Q: What does rev-vdW-DF2//r2SCAN+rVV10 give for the reaction Si2H6(g) → SiH3* + SiH3* (dissociative adsorption; the two halves go to facing atoms of two dimer rows) at whichever two nearby dimer atoms give the lowest path (bare Si and bare Si) on clean Si(001)-(2×1) under +3.0% biaxial strain (A = 2.51 nm² per surface cell) (remark: not checked against measurements; a bare dimer is flat rather than buckled in some state; on this stretched face a flat dimer may be lower)?
A: The adsorption energy before reaction (negative if bound) is -0.61 eV, the reaction energy ΔE, separated reactants → product is -2.13 eV and the ΔE_rxn from the separated reactants to the product, at the most favourable site found is -2.45 eV.

Task: estimate the r2SCAN+rVV10 result for the etch step (*O)2SiF2 + CF2(g) → (*O)SiF2-CF2-*O (CF2 inserting into the Si-O back bond) on α-quartz SiO2(0001) at a coverage of 9.7 F nm⁻² (simulation cell of 1.44 nm²) (remark: not checked against measurements).
Answer: reactant adsorption energy (negative if bound) -0.26 eV and ΔE (separated reactants → product) -0.70 eV